Simulation summary

Within rev-vdW-DF2, RhAg2Zn3 (P4/mmm) is found to have a density of states N(E) averaged over approximately EF ± 0.4 eV of 0.267 states/eV per atom. Within LDA, rock salt HfC is found to have a density of states N(E) averaged over approximately EF ± 0.4 eV of 0.150 states/eV per atom. Within HSE06+D3(BJ), the point defect P_{Te} (site 2 of 2) in ordered PtSe1.2Te0.8 (P-3m1) (1 out of 12) is found to have a density of states N(E) averaged over approximately EF ± 0.4 eV of 0.238 states/eV per atom. The point defect I_{Te} (next to 1 Ca and 5 La) in CaLa4Te5 (I4/m) (1 out of 15) was studied in HSE, where its density of states N(E) averaged over approximately EF ± 0.4 eV equals 0.486 states/eV per atom.